Calculated properties

PBEsol ΔSCF on r²SCAN+rVV10 geometries gives a surface Ti atom (bonded to 7 Si, and to F of the adsorbate; 0.1 Å above the adsorbate-free surface's top heavy atom; one of 3 alike) beside reacted WF6 (split into F4W (on Si and Ti), F (on Si and Ti) and F (on Ti)) on clean (001) face of TiSi$_{2}$ in the C54 structure (adsorption density 0.64 nm⁻²) (remark: its lab check passed, but had no case like this; the thin slab distorts; the surface is metastable, as it has a lower form; other products may be lower) a Ti 2p3/2 chemical shift referenced to the substrate's own Ti 2p3/2 line of 0.92 eV.
RPBE ΔSCF on r²SCAN+rVV10 geometries predicts that a surface Ti atom (bonded to 5 N, and to C of the adsorbate; 0.1 Å below the adsorbate-free surface's top heavy atom) beside intact adsorbed GaMe3 on clean TiN(100) surface (adsorption density 0.86 nm⁻²) (remark: its lab check passed, but had no case like this) has a Ti 2p3/2 chemical shift referenced to the substrate's own Ti 2p3/2 line of 0.06 eV.
PBEsol ΔSCF on r²SCAN+rVV10 geometries predicts that a surface Ti atom (bonded to 5 O, and to Cl of the adsorbate; 0.7 Å below the adsorbate-free surface's top heavy atom) beside intact adsorbed MoO2Cl2 on bare TiO$_{2}$ anatase (101) surface (adsorption density 0.86 nm⁻²) (remark: its lab check passed, but had no case like this; partly dissociated, with a bond stretched by over 18%; less sure for a transition metal in a compound) has a Ti 2p3/2 chemical shift referenced to the substrate's own Ti 2p3/2 line of 0.12 eV.